Ga₄BAs₅ [I-4, No. 82], substitutional Se impurity at the As site (next to 4 Ga), 1 in 15 by rSCAN (remark: doubtful: it includes the strain energy of another functional's geometry) → substitution energy 0.81 eV
Mg₄Au₂Sn [R-3m, No. 166] by PBEsol → mean atomic volume 20.6 Å³ per atom
Zr₂PtNi₂(100) [P4/mbm, No. 127], 10.3 Å film by LDA (remark: doubtful: it includes the strain energy of another functional's geometry) → surface formation energy 2.42 J m-2
FeRhPd [P4/nmm] by TM → net magnetic moment μ 1.09 μB per atom
MgZn2 [C2/c], (001) surface, 12.1 Å film by LDA → workfunction 3.99 eV
Hg2ZnSe3 [P3m1], Cl substituting for Se (next to 4 Hg), 1 in 12 by PET-MAD-S 1.6+D3(BJ) (machine-learned potential) → substitution energy -0.55 eV
alpha-AgVO3 [C2/c], (001) surface, 10.6 Å film by rMS-RPBEl (remark: doubtful: it includes the strain energy of another functional's geometry) → surface formation energy 0.21 J m-2
Rb₂ZrCl₄Br₂ [C2/m, No. 12] by r2SCAN (remark: doubtful) → conduction-band effective mass 1.95 m₀
Fe₅Ni₆Ga [C2/m, No. 12] by r2SCAN → E_form -0.14 eV/atom
Ca₃Ga₂O₆(101) [I4/mmm, No. 139], 11.1 Å film by HSE06 → electron affinity 2.73 eV
InGa₄P₂Sb₃ [Cm, No. 8] by r2SCAN → a-axis lattice constant 7.229 Å, unit cell dimension b 21.19 Å, unit-cell parameter c 4.193 Å
Ag3VTe4 [Pmn21], Ta substituting for V, 1 in 4 by r2SCAN+D3(BJ)-ATM → substitution energy -0.07 eV
Ti₆C₃O₂(110) [C2/m, No. 12], 13.0 Å film by AM05 → workfunction 2.45 eV
Rh₃Cu(11-20) [R-3m, No. 166], 4.0 Å film by LDA (remark: doubtful: it includes the strain energy of another functional's geometry) → surface formation energy 2.98 J m-2
HfW₂C₂ [R-3m, No. 166] by r2SCAN → a-axis lattice constant 3.093 Å, unit-cell parameter c 22.33 Å
RbAg₃Se₂ [C2/m, No. 12] by HSE06 → E_form -0.52 eV/atom
Ba2Ag2Zn4GaPb [C2] by PET-MAD-S 1.6 (machine-learned potential) → θ_D from the mean sound velocity 184.7 K
CaPd2SiP [I4mm] by r2SCAN-L (remark: doubtful: it includes the strain energy of another functional's geometry) → E_form -0.81 eV/atom
Cd₄HgS₄Se [P1, No. 1], substitutional As impurity at the S site (site 4 of 4), 1 in 12 by HSE06 (remark: doubtful: a missing or small moment may come from starting with too little spin, or none) → calculated HOMO-LUMO gap 0.000 eV
Rb2Sb2Al2O7 [P-3m1], N substituting for O (5-fold site), 1 in 14 by HSE06 → calculated max. energy gap near E_F 2.069 eV, calculated HOMO-LUMO gap 2.069 eV, net spin magnetic moment per cell 1 μB, largest local magnetic moment (spin contribution) 0.583 μB
MnNiF₆(11-20) [R-3, No. 148], 12.4 Å film by PBEsol → net magnetic moment μ 0.62 μB per atom
Mn₂Ga₃ [P4/m, No. 83] by MACE-MPA-0 (machine-learned potential) → E_form -0.11 eV/atom
Ti₃CrCN₃ [R3m, No. 160], neutral N-site vacancy (site 2 of 3), 32-atom cell, from the pure elements by BEEF-vdW (remark: doubtful: it includes the strain energy of another functional's geometry) → formation energy 1.57 eV
CaFeTeO₆ [P312, No. 149], neutral H at an interstitial site, 27-atom cell by PBEsol → net spin magnetic moment per cell 5 μB, largest local magnetic moment (spin contribution) 1.517 μB